Relaxed structures from a DFT study of RuCp2 adsorbed on GaAs(100)-(2×2), ending in As dimers with one H each

They can include metastable forms and reference structures, such as a clean host or a free molecule. Learned potentials proposed many of the starting structures, and made any amorphous part.

A slab (As40C10Ga32H18Ru), relaxed in r2SCAN+rVV10 with the first 36 atoms held:
101
Lattice="11.2952 0 0 0 11.2952 0 0 0 35" pbc="T T F"
H 3.93 3.989 5
H 10.189 4.482 5
H 9.578 9.637 5
H 4.541 10.13 5
As 6.582 0.918 6.049
As 1.889 1.906 6.049
As 0.935 6.565 6.049
As 7.537 7.554 6.049
As 3.645 3.647 6.444
As 10.473 4.824 6.444
As 9.293 9.295 6.444
As 4.826 10.472 6.444
Ga 2.819 0.202 7.573
Ga 5.653 2.621 7.573
Ga 0.199 2.83 7.589
Ga 2.625 5.642 7.589
Ga 8.466 5.85 7.573
Ga 0.005 8.269 7.573
Ga 5.846 8.477 7.589
Ga 8.273 11.289 7.589
As 9.883 1.412 8.899
As 7.059 4.236 8.864
As 4.236 7.059 8.899
As 1.412 9.883 8.864
As 4.236 1.412 9.125
As 9.883 7.059 9.125
As 1.412 4.236 9.158
As 7.059 9.883 9.158
Ga 0 0 10.434
Ga 5.648 0 10.434
Ga 2.824 2.824 10.434
Ga 8.471 2.824 10.434
Ga 0 5.648 10.434
Ga 5.648 5.648 10.434
Ga 2.824 8.471 10.434
Ga 8.471 8.471 10.434
As 4.29 4.19 11.841
As 9.83 4.278 11.838
As 9.934 9.841 11.84
As 4.183 9.93 11.836
As 1.453 1.362 11.854
As 7.019 1.462 11.854
As 7.1 7.009 11.854
As 1.371 7.109 11.852
Ga 8.495 0.005 13.117
Ga 11.268 2.819 13.112
Ga 2.846 5.649 13.111
Ga 5.626 8.475 13.108
Ga 5.653 2.847 13.407
Ga 8.464 5.615 13.401
Ga 0.003 8.496 13.399
Ga 2.827 11.274 13.402
As 1.411 4.231 14.435
As 7.059 9.885 14.442
As 9.879 1.416 14.485
As 4.232 7.069 14.468
As 4.242 1.411 14.88
As 7.058 4.231 14.919
As 9.881 7.052 14.857
As 1.416 9.886 14.9
Ga 11.27 0.238 16.093
Ga 8.5 2.572 16.125
Ga 2.587 2.864 16.069
Ga 0.232 5.609 16.057
Ga 5.596 5.891 16.09
Ga 2.853 8.236 16.094
Ga 8.234 8.494 16.057
Ga 5.902 11.263 16.085
As 10.486 3.642 17.226
As 3.622 4.838 17.217
As 4.838 9.288 17.223
As 9.307 10.445 17.202
As 0.934 1.908 17.626
As 1.88 6.565 17.611
As 6.581 7.552 17.622
As 7.574 0.879 17.656
H 6.549 4.313 18.324
H 9.635 10.086 18.634
H 10.18 3.988 18.665
H 3.964 4.538 18.663
H 4.52 9.628 18.663
H 4.86 2.394 19.224
C 6.577 3.842 19.295
H 4.311 6.921 19.745
C 5.682 2.832 19.772
C 7.526 4.115 20.326
H 8.327 4.837 20.274
H 2.641 5.041 20.714
C 4.396 6.431 20.703
C 6.082 2.482 21.097
Ru 5.531 4.593 21.053
C 3.514 5.431 21.216
C 7.221 3.273 21.438
H 6.22 7.377 21.586
H 5.61 1.743 21.726
C 5.406 6.676 21.681
H 7.755 3.244 22.375
C 3.979 5.056 22.512
C 5.147 5.827 22.802
H 3.525 4.324 23.162
H 5.732 5.776 23.707

A slab (As40C10Ga32H18Ru), relaxed in r2SCAN+rVV10 with the first 36 atoms held:
101
Lattice="11.2952 0 0 0 11.2952 0 0 0 35" pbc="T T F"
H 3.93 3.989 5
H 10.189 4.482 5
H 9.578 9.637 5
H 4.541 10.13 5
As 6.582 0.918 6.049
As 1.889 1.906 6.049
As 0.935 6.565 6.049
As 7.537 7.554 6.049
As 3.645 3.647 6.444
As 10.473 4.824 6.444
As 9.293 9.295 6.444
As 4.826 10.472 6.444
Ga 2.819 0.202 7.573
Ga 5.653 2.621 7.573
Ga 0.199 2.83 7.589
Ga 2.625 5.642 7.589
Ga 8.466 5.85 7.573
Ga 0.005 8.269 7.573
Ga 5.846 8.477 7.589
Ga 8.273 11.289 7.589
As 9.883 1.412 8.899
As 7.059 4.236 8.864
As 4.236 7.059 8.899
As 1.412 9.883 8.864
As 4.236 1.412 9.125
As 9.883 7.059 9.125
As 1.412 4.236 9.158
As 7.059 9.883 9.158
Ga 0 0 10.434
Ga 5.648 0 10.434
Ga 2.824 2.824 10.434
Ga 8.471 2.824 10.434
Ga 0 5.648 10.434
Ga 5.648 5.648 10.434
Ga 2.824 8.471 10.434
Ga 8.471 8.471 10.434
As 4.291 4.192 11.837
As 9.829 4.281 11.841
As 9.934 9.838 11.837
As 4.185 9.926 11.84
As 1.452 1.363 11.851
As 7.019 1.462 11.854
As 7.101 7.01 11.854
As 1.37 7.109 11.854
Ga 11.271 2.821 13.112
Ga 2.852 5.652 13.109
Ga 5.627 8.47 13.116
Ga 8.492 11.294 13.113
Ga 5.655 2.855 13.402
Ga 8.468 5.626 13.407
Ga 11.29 8.491 13.401
Ga 2.82 11.271 13.398
As 1.421 4.232 14.431
As 7.064 9.879 14.447
As 9.88 1.411 14.474
As 4.239 7.059 14.479
As 4.238 1.416 14.86
As 7.059 4.243 14.917
As 9.88 7.059 14.882
As 1.405 9.881 14.896
Ga 11.259 0.234 16.09
Ga 8.509 2.587 16.099
Ga 2.59 2.856 16.063
Ga 0.243 5.594 16.061
Ga 5.62 5.904 16.114
Ga 2.845 8.232 16.086
Ga 8.223 8.504 16.093
Ga 5.883 11.268 16.061
As 10.492 3.631 17.22
As 3.637 4.83 17.221
As 4.805 9.315 17.202
As 9.28 10.48 17.227
As 7.537 0.918 17.624
As 0.935 1.898 17.612
As 1.892 6.563 17.621
As 6.545 7.592 17.655
H 10.015 6.583 18.297
H 4.474 9.674 18.633
H 10.219 4.001 18.664
H 3.948 4.481 18.66
H 9.59 10.143 18.667
H 8.085 4.945 19.261
C 9.56 6.638 19.275
H 1.291 4.289 19.724
C 8.544 5.77 19.786
H 10.6 8.39 20.203
C 9.865 7.604 20.282
C 0.826 4.422 20.69
H 10.687 2.707 20.799
Ru 10.322 5.616 21.044
C 8.221 6.203 21.107
C 11.113 3.586 21.258
C 9.035 7.335 21.413
H 1.841 6.252 21.48
C 1.122 5.46 21.623
H 7.484 5.756 21.756
H 9.028 7.889 22.339
C 10.784 4.107 22.546
C 0.297 5.264 22.773
H 10.058 3.696 23.23
H 0.284 5.882 23.657
